Calculations on Ba2Al2O5 (P4/mmm) with GGA-PBEsol yield a lowest q = 0 optical phonon frequency ν_opt (minus sign if imaginary) of 105.7 1/cm. With rVV10, we obtain for triclinic C20H20F6O4PS12 (P-1) (-1.5% axial strain in the [010] direction) a density of states within about 0.4 eV of the Fermi energy of 0.067 states/eV per atom. With vdW-DF-cx, we obtain for antiperovskite Sc3InN (Pm-3m) (+1.2% biaxial strain in the (111) plane) a density of states within about 0.2 eV of the Fermi energy of 0.493 states/eV per atom. Calculations on tetragonal magnesium manganese oxide Mg7MnO8 (P4/mmm) (-1% axial strain in the [110] direction) with MACE-MPA-0+D3(BJ) (machine-learned potential) yield an average volume per atom of 9.6 Å³/atom.